With r2SCAN+rVV10 with HSE06 band edges, we obtain for Cr on the Li site (CrLi) in Li2In2SiSe6 (space group Cc) (4a position (0, 0.1, 0), optimal growth conditions for forming this defect) a defect formation energy at the valence band maximum (q = +3) of -0.07 eV, a defect formation energy at the valence band maximum (q = +2) of -0.51 eV, a defect formation energy at the valence band maximum (q = +1) of -0.26 eV, a defect formation energy at the valence band maximum (q = 0) of 1.45 eV, a defect formation energy at the valence band maximum (q = -1) of 4.13 eV and a defect formation energy at the valence band maximum (q = -2) of 7.21 eV.